Computed values

Task: estimate the DD-PBE0 on HSE06 geometries result for substitutional Co (Co(Ge)) in diamond-cubic Ge in Fd3̄m (at the measured lattice, charge 0, spin 1/2, about C3v symmetry, nucleus: Ge with 1 Co at 2.35 Å and 3 Ge at 2.45 Å, 2.35 Å from the atom with the most spin) (remark: may be spin-contaminated; the isotropic part lacks core polarization).
Answer: isotropic hyperfine coupling A_iso of the ⁷³Ge nucleus -46.7 MHz and ⁷³Ge axial hyperfine parameter b (defined by A∥ = a + 2b) -1.09 MHz